Within r2SCAN, Ga2AlP2Sb (Cm) is found to have a GH of 46.61 GPa, an E_VRH of 115.8 GPa, a polycrystalline Poisson's ratio ν (Hill average) of 0.242, a theoretical Vickers hardness (Hv, empirical model) of 7.038 GPa and a polycrystalline P-wave velocity of 5.691 km s⁻¹.
RbLiZnS₂ (C2/c, #15) was studied in PBEsol+D3(BJ), where its computed E_gap equals 2.61 eV.
MgTlAsCl6 (P312) was studied in rMS-RPBEl, where its average volume per atom equals 31.6 Å3/atom.
Within HISS, Sr₂AuAg (P4/mmm, #123) is found to have a computed E_gap of 0.00 eV.